When those unreacted N-H bonds that were held in place (11 per cell) around the step N-MoF5* + N2H4 → N-MoF4(NHNH2)* + HF (earlier: MoF6 binds at N-H and loses F as HF; one surface proton had also moved) on β-Si$_3$N$_4$(0001) functionalized with NH$_2$ at 6.0/nm² and NH at 6.0/nm² (in-plane cell area of 1.5 nm²) is calculated with finite-field PBEsol (remark: not checked against measurements; the product may have lower forms; each bond is taken as a local mode), the total stretching-mode intensity I$_{IR}$ after the reaction step (surface-normal field) is 130 km/mol.

When those unreacted O-H bonds that were held in place (19 per cell) around the step O-H* + SiH3(NSi2H6) → O-SiH3* + disilazane on hydroxylated α-Al2O3(0001), with 15.3 bridging OH per nm² (1.4 nm² cell) is calculated with finite-field PBEsol (remark: not checked against measurements; the product may have lower forms; each bond is taken as a local mode), the total stretching-mode intensity I$_{IR}$ after the reaction step (surface-normal field) is 112 km/mol.

We ran finite-field PBEsol on those unreacted O-H bonds that were held in place (1 per cell) around the step O-H* + HfCl4 → O-HfCl3* + HCl on HfO$_2$(001) (monoclinic, hydroxylated, 7.6 bridging OH/nm²) (in-plane cell area of 1.1 nm²) (remark: not checked against measurements; the product may have lower forms; each bond is taken as a local mode) and found that its total stretching-mode intensity I$_{IR}$ after the reaction step (surface-normal field) is 1 km/mol.

When those unreacted O-H bonds that were held in place (3 per cell) around the step O-H* + WF6 → O-WF5* + HF on amorphous InGaZnO4 with 6.9 OH per nm² (1.2 nm² cell) is calculated with finite-field PBEsol (remark: not checked against measurements; one small patch, and a learned potential made the glass; each bond is taken as a local mode), the total IR int. of their str. modes (before step, out-of-plane E-field) is 51 km/mol.

When those unreacted O-H bonds that were held in place (6 per cell) around the step O-H* + MoO2Cl2 → O-MoO2Cl* + HCl on MgO(111) hydroxylated to 13.1 bridging OH per nm² (in-plane cell area of 0.9 nm²) is calculated with finite-field PBEsol (remark: not checked against measurements; the product may have lower forms; each bond is taken as a local mode), the total stretching-mode intensity I$_{IR}$ after the reaction step (surface-normal field) is 49 km/mol.

When those unreacted S-H bonds that were held in place (4 per cell) around the step S-H* + HfCl4 → S-HfCl3* + HCl on zinc-blende ZnS(110) slab bearing two intact H$_2$S, one SH and one H for every three surface Zn atoms (in-plane cell area of 1.2 nm²) is calculated with finite-field PBEsol (remark: not checked against measurements; the product may have lower forms; each bond is taken as a local mode), the total stretching-mode intensity I$_{IR}$ after the reaction step (surface-normal field) is 32 km/mol.

We ran finite-field PBEsol on those unreacted O-H bonds that were held in place (4 per cell) around the step O-H* + SiPh(OMe)3 → O-SiPh(OMe)2* + MeOH on amorphous SiO$_2$ with a surface OH density of 4.1 nm⁻² (in-plane cell area of 1.5 nm²) (remark: not checked against measurements; one small patch, and a learned potential made the glass; the product may have lower forms; each bond is taken as a local mode) and found that its total stretching-mode intensity I$_{IR}$ after the reaction step (surface-normal field) is 46 km/mol.